Computed values

α-alumina in R3̄c, no. 167, missing O atom neighboring O-site C (VO–CO), net magnetization 1 μB (q = -1), 0 μB (q = -2), metastable geometry for q = -1 by HSE06 + one-dimensional multiphonon theory (remark: such values missed their lab check badly, and real capture can be far faster) → electron capture cross section by direct multiphonon emission at room temperature for the defect in charge state -1 4.5e-21 cm², electron capture cross section by direct multiphonon emission at 150 K for the defect in charge state -1 4.4e-22 cm², electron capture cross section by direct multiphonon emission at 450 K for the defect in charge state -1 3.3e-20 cm², C_n (300 K, direct multiphonon capture, defect charge q = -1 before capture) 8.6e-14 cm³/s, E_σ for electron capture near 300 K, initial charge state q = -1 0.11 eV
hydroxyl-covered β-Ga₂O₃(010) surface bearing 5.8 terminal and 5.8 bridging OH groups nm⁻², reaction O-Sn(NMe2)3* + H2O → O-Sn(NMe2)2(OH)* + HNMe2 (co-reactant's ligand exchange; following O-H* + Sn(NMe2)4 → O-Sn(NMe2)3* + HNMe2; the grafted Sn is bonded to one O and one OH of the surface), A = 1.37 nm² per surface cell by ωB97M-V//r²SCAN+rVV10 (remark: r2SCAN+rVV10 missed its lab check on barriers; a higher saddle may lie on the way; the reference surface relaxed to a lower form; the saddle may be that of another motion) → E_a (relative to the adsorbed state) 1.40 eV, energy of the transition state above the separated reactants 0.58 eV, E_a,rev (from adsorbed products) 0.58 eV
amorphous indium gallium zinc oxide with an atomic ratio of In:Ga:Zn = 4:1:1, O atom (neighbours Zn at 1.89 Å (which has 3 O), Ga at 1.94 Å (5 O), Zn at 2.09 Å (4 O), In at 2.17 Å (6 O); 2.84 Å from the defect) at an O vacancy holding one H (charge +1; as H on metal; the missing O was bonded to 3 In and 1 Zn; nearest metals In at 2.2 Å, In at 2.3 Å, Zn at 2.5 Å, In at 2.6 Å and Ga at 3.3 Å) by r²SCAN ΔSCF (remark: not checked against measurements; a learned potential made the glass; without the cell's charged background, about 0.2 eV higher per unit of positive charge) → O 1s core-level shift (CLS) from the mean O binding energy in the pristine film 0.57 eV
indium gallium zinc oxide in R3m, no. 160, In-site Ce (CeIn), ordered model, q = +1, n_def = 1×10²⁰ cm⁻³, without phonon-carrier scattering by r²SCAN + T-matrix and Boltzmann transport (remark: this method missed its lab check on dopants that give free carriers; the real, disordered material conducts heat much less well) → mean phonon-defect scattering rate τ⁻¹ at 0.5 THz from the mass perturbation V_M alone 0.00079 ns⁻¹, mean phonon-defect scattering rate τ⁻¹ at 1 THz from the mass perturbation V_M alone 0.013 ns⁻¹, mean phonon-defect scattering rate τ⁻¹ at 1.5 THz from the mass perturbation V_M alone 0.079 ns⁻¹, mean phonon-defect scattering rate τ⁻¹ at 2 THz from the mass perturbation V_M alone 0.31 ns⁻¹, mean phonon-defect scattering rate τ⁻¹ at 3 THz from the mass perturbation V_M alone 6.4 ns⁻¹, mean phonon-defect scattering rate τ⁻¹ at 4 THz from the mass perturbation V_M alone 6.0 ns⁻¹
the reaction CH3OH* → CH2OH* + H* on Rh(211) precovered with 2.8 CH2CHCH2 per nm², 1.07 nm² cell by optB88-vdW//rev-vdW-DF2 (remark: the same calculation in rev-vdW-DF2 missed its lab check on clean surfaces' barriers; any barrier to entering the layer is left out) → transition-state energy referenced to the vapour-phase reactant 0.15 eV
hafnium oxide in Pca2₁, no. 29, Hf-site Sr neighboring O-site N (SrHf–NO), charge 0, spin 1/2, on the O site with 3 Hf at a mean 2.10 Å, about C1 symmetry, nucleus: Hf with 6 O at 1.99 to 2.25 Å and 1 N at 2.16 Å, 2.16 Å from the atom with the most spin by HSE (remark: the electron may be partly the host's own; the isotropic part lacks core polarization) → ¹⁷⁷Hf A-tensor eigenvalue of smallest magnitude -14.3 MHz, ¹⁷⁷Hf A-tensor eigenvalue of intermediate magnitude -14.5 MHz, hafnium-177 hyperfine interaction tensor eigenvalue farthest from zero -15.8 MHz
decomposition of CH₃I* into CH₃* and I* over Ni/Si-terminated NiSi(010) (lattice constants ordered b < a < c) by r²SCAN+rVV10//rev-vdW-DF2 (remark: the same calculation in rev-vdW-DF2 missed its lab check) → activation energy (E_a) relative to the adsorbed reactant state 0.70 eV, transition-state energy referenced to the vapour-phase reactant -0.03 eV
Mo(110), with half a layer of O in threefold hollows (2×1), Cl atom (in Cl4W; bonded to W, and to 2 Mo of the surface) of reacted WCl5 (split into Cl4W (on Mo and O) and Cl (on Mo)), coverage 0.89 per nm² by r²SCAN ΔSCF on r²SCAN+rVV10 geometries (remark: not checked against measurements; other products may be lower) → BE(Cl 2p3/2) + Φ(adsorbate-free surface) − BE(Cl 2p3/2, Cl bonded to H in HCl gas) -3.29 eV, Cl 2p3/2 BE shift, initial-state part (adsorbate-free surface WF added, reference: Cl bonded to H in gas-phase HCl) 0.98 eV, Cl 2p3/2 BE shift due to final-state effects, referenced to Cl bound to H in HCl vapor (WF of the adsorbate-free surface added to the BE) -4.27 eV
180-degree domain wall on (101̄0) in R3c-phase LiNbO₃, X-wall configuration, biaxial strain η = -2% in the plane perpendicular to the spontaneous polarization by HSE06 on r²SCAN+rVV10 geometries (remark: not checked against measurements; the cell's two walls differ) → areal energy barrier for rigid domain-wall motion by one step 26.7 mJ/m²
a single Pt adatom on Au(111) by transition-state theory on RPBE with r²SCAN+rVV10's prefactor (remark: the same calculation in r2SCAN+rVV10 missed its lab check on barriers; only a scale, as the barrier is under 3 kT) → per-path rate constant for hopping in the lowest-barrier direction at 400 °C 2e+11 s⁻¹
amorphous indium-zinc oxide (1:2 In:Zn), In atom (neighbours O at 2.06, 2.19, 2.22, 2.24 and 2.25 Å; H at 1.84 Å; nearest metal In at 3.02 Å; 1.84 Å from the defect) at an O vacancy holding two H (charge 0; as two H on metals; the missing O was bonded to 2 In and 2 Zn; nearest metals Zn at 1.9 Å, In at 2.4 Å, Zn at 2.6 Å, In at 2.8 Å and Zn at 3.0 Å) by LAK on r²SCAN geometries (remark: such values missed their lab check, which had only other elements; a learned potential made the glass) → nuclear quadrupole interaction constant C_Q(¹¹⁵In) 162 MHz, electric-field-gradient (EFG) asymmetry η 0.36
amorphous indium gallium zinc oxide with an atomic ratio of In:Ga:Zn = 2:3:1, O atom (bonded to 2 Ga and 1 Zn; 3.71 Å from the defect) at interstitial H (charge -1; as H on metal; nearest metals In at 1.7 Å, Zn at 2.7 Å, Zn at 2.9 Å, Ga at 3.3 Å and Ga at 3.8 Å) by r²SCAN (remark: not checked against measurements; a learned potential made the glass; usually not the lowest form at this charge; includes a lasting rearrangement of the glass; without the cell's charged background, about 0.2 eV higher per unit of positive charge; with the core hole its sign may differ) → initial-state chemical shift of the O 1s binding energy from its mean in the defect-free film -0.14 eV, initial-state chemical shift of the O 1s XPS binding energy from the same atom's defect-free value -0.13 eV
gallium nitride, N-site F neighboring N-site F (FN–FN), charge +1, spin 1/2, about C1 symmetry, nucleus: F with 2 Ga at 1.88 to 2.11 Å, part of the defect, 2.91 Å from the atom with the most spin by r²SCAN on HSE06 geometries (remark: this charge is never the stable one) → Voronoi spin population of the atom 0.029 electrons
otherwise H-covered Si(110), band of the bend of SiH bonded to three Si (4 modes per cell) beside the reacting site before the step AsH3(g) → AsH2* + H* (at two bonded surface atoms (bare Ge and bare Ge)), 1.3 nm² cell by GGA-PBEsol (remark: not checked against measurements) → I_IR per cell (E ⊥ surface) 1.5 km/mol
the reaction Ru(chd)(CO)3* + O* → Ru(chd)(CO)2* + CO2* on Ru(10-15) precovered with 5.9 O per nm², 1.69 nm² cell, chd: 1,3-cyclohexadiene by harmonic transition-state theory on RPBE//rev-vdW-DF2 (remark: a ligand is bound by another atom than usual; the layer rearranges into a higher form than its reference, and a lower one may exist; an adsorbed state may be short-lived; the barrier may be far too high, as the path may not begin at the reactant's lowest pose; the search may have missed a lower arrangement of the layer; may be too fast, as any rise to the separated fragments isn't counted) → log10 of the site-normalized forward rate constant in s⁻¹ at unit coverages, 200 °C -3.0, log10 of the site-normalized forward rate constant in s⁻¹ at unit coverages, 300 °C -0.1, log10 of the site-normalized forward rate constant in s⁻¹ at unit coverages, 400 °C 1.9
TiTaN₂ in I4₁/amd, no. 141, oxygen trapped by the tantalum vacancy, O next to 1 Ti and 2 Ta and 3 N, one Ti atom moved from its own site to a site of Ta, including the vacancy's formation, O taken from H2O with release of H2, removed Ta referred to the pure element by RPBE on rescaled r²SCAN geometries (remark: not checked against measurements; the real crystal is probably full of vacancies, unlike this ideal one) → dissolution energy neglecting zero-point vibrations 2.41 eV, dissolution energy with r2SCAN zero-point correction 2.23 eV